DFT results

Crystal & Theory & Remark & Result \\
\hline
tetragonal Ta$_2$Si(101) grown on orthorhombic GeSe(100) & r2SCAN+rVV10 & - & minimum interfacial distance 2.45 Å; interfacial dipole -0.13 eV \\
hexagonal Ru(0001)/cubic OsSi(110) contact & r2SCAN+rVV10 with HSE06 band edges & this method failed a lab check: a barrier's change between two metals on one substrate & φ$_{Bn}$ 0.73 eV; φ$_{Bp}$ 0.06 eV \\
TiSi2 on Si(001), with segregated Ga & DFT-r2SCAN & - & γ$_{int}$ 1.48 J/m² \\
cubic LiZn(100) grown on tetragonal InGaSb$_2$(100) [zincblende (110)] & r2SCAN+rVV10 & this method failed a lab check: work of separation & work of separation (WoS) 1.17 J/m² \\
P42/mcm AgTaF6(110) on P212121 Ag2SiO3(001) & r2SCAN+rVV10 & - & work of separation (WoS) 0.77 J/m²; minimum interfacial distance 2.15 Å; interfacial dipole 0.23 eV \\
Cr$_3$Si deposited on Si(111), with interfacial Ga & r2SCAN with HSE06 band edges & this method failed its lab check & φ$_{Bn}$ 0.44 eV; φ$_{Bp}$ 0.68 eV \\
tetragonal BaWO$_4$(001) on monoclinic ZnAs$_2$(100) & r2SCAN+rVV10 with HSE06 band edges & - & valence band lineup (film measured from the substrate) -4.49 eV; conduction band lineup (film measured from the substrate) 0.85 eV \\
Au(111)/IrO$_2$(100) stack & r2SCAN+rVV10 & - & interfacial cleavage energy 1.61 J/m²; work of adhesion (capped at twice the metal surface energy) 1.61 J/m²; contact angle (CA) 72 deg; interface spacing 1.76 Å \\
R-3m LaCuO2(01-12) on P-421m BaSe3(100) & r2SCAN+rVV10 & - & work of separation (WoS) 0.57 J/m²; minimum interfacial distance 2.51 Å; interfacial dipole -1.03 eV \\
largely disordered Ca$_3$Ru–Al$_2$O$_3$ interface & DFT-r2SCAN & a learned potential made the glass & Φ$_m$,vac (separated metal slab) 2.802 eV; unrelaxed work of separation 3.680 J/m² \\
I4/mmm NbGa3(101) on P2/c ZnWO4(010) & r2SCAN+rVV10 & - & minimum interfacial distance 2.00 Å; interfacial dipole 0.51 eV \\
W(110)/tungsten carbide-structured TaN(10$\bar{1}$0) stack & r2SCAN+rVV10 & - & interfacial cleavage energy 3.62 J/m²; work of adhesion (capped at twice the metal surface energy) 3.62 J/m²; contact angle (CA) 94 deg; interface spacing 1.82 Å \\